compound  symmetry  method  result
Sc8Ta intermetallic  I4/mmm  r²SCAN  zz component of the Ta electric-field-gradient tensor in its principal axis system 2.39 ×10²¹ V/m²; ηQ(Ta) 0.00; magnitude of the Ta quadrupole coupling constant 184 MHz; highest-frequency Ta NQR line 39.3 MHz
CuAgZn2 intermetallic  P4/mmm  r²SCAN  zz component of the Zn electric-field-gradient tensor in its principal axis system 0.22 ×10²¹ V/m²; ηQ(Zn) 0.00; magnitude of the Zn quadrupole coupling constant 0.659 MHz; highest-frequency Zn NQR line 0.198 MHz
Ca2Ag2Sn intermetallic  C2/c  r²SCAN  zz component of the Sn electric-field-gradient tensor in its principal axis system -2.22 ×10²¹ V/m²; ηQ(Sn) 0.20
FrBiCdCl6 (francium bismuth cadmium chloride)  P312  r2SCAN+rVV10  zz component of the Fr electric-field-gradient tensor in its principal axis system -11.7 ×10²¹ V/m²; ηQ(Fr) 0.00; zz component of the Bi electric-field-gradient tensor in its principal axis system 0.74 ×10²¹ V/m²; ηQ(Bi) 0.00; magnitude of the Bi quadrupole coupling constant 7.59 MHz; highest-frequency Bi NQR line 1.27 MHz
Ca2Pt6AlB (calcium platinum aluminum boride)  R-3m  r²SCAN  zz component of the Ca electric-field-gradient tensor in its principal axis system 1.29 ×10²¹ V/m²; ηQ(Ca) 0.00; magnitude of the Ca quadrupole coupling constant 1.27 MHz; highest-frequency Ca NQR line 0.272 MHz; zz component of the Al electric-field-gradient tensor in its principal axis system -4.53 ×10²¹ V/m²; ηQ(Al) 0.00
SnAgAsSe3  P21/m  r2SCAN+rVV10  zz component of the Ag electric-field-gradient tensor in its principal axis system -4.77 ×10²¹ V/m²; ηQ(Ag) 0.37; zz component of the Sn electric-field-gradient tensor in its principal axis system 9.86 ×10²¹ V/m²; ηQ(Sn) 0.21; zz component of the As electric-field-gradient tensor in its principal axis system -7.36 ×10²¹ V/m²; ηQ(As) 0.21
Y2Co2Al intermetallic  Immm  r²SCAN  zz component of the Al electric-field-gradient tensor in its principal axis system 2.52 ×10²¹ V/m²; ηQ(Al) 0.47; magnitude of the Al quadrupole coupling constant 8.94 MHz; highest-frequency Al NQR line 2.58 MHz
Y2MgGa9 intermetallic  P4/mmm  r²SCAN  zz component of the Y electric-field-gradient tensor in its principal axis system 0.64 ×10²¹ V/m²; ηQ(Y) 0.00; zz component of the Mg electric-field-gradient tensor in its principal axis system 0.06 ×10²¹ V/m²; ηQ(Mg) 0.00; magnitude of the Mg quadrupole coupling constant 0.265 MHz; highest-frequency Mg NQR line 0.080 MHz